Calculated properties

an isolated slab with 8 metal-atom layers built from bulk ferroelectric Pca21 Hf₀.₅Zr₀.₅O₂ in the (101) orientation (polar axis c, Hf and Zr in alternate planes, with 1 HCl taken up on each face per 37 Å² cell) was studied in r2SCAN on r2SCAN+rVV10 geometries (remark: not checked against measurements; includes the effect of the field from its faces' net charge; it may have no barrier to the lower form; only metastable), where its excess energy per surface area (mean of both faces, relative to the crystal and free HCl at 0 K) equals 0.780 J/m² and its energy relative to the bulk monoclinic (P21/c) phase and free HCl at 0 K equals 278.5 meV per cation.

an isolated slab with 8 metal-atom layers built from bulk ferroelectric Pca21 ZrO₂ in the (011) orientation (polar axis c, with 3 × (O replaced by 2 F) on each face per 38 Å² cell) was studied in LDA on r2SCAN+rVV10 geometries (remark: not checked against measurements; includes the effect of the field from its faces' net charge), where its excess energy per surface area (mean of both faces, relative to the crystal and free HF and H2O at 0 K) equals -0.900 J/m² and its energy relative to the bulk monoclinic (P21/c) phase and free HF and H2O at 0 K equals -225.4 meV per cation.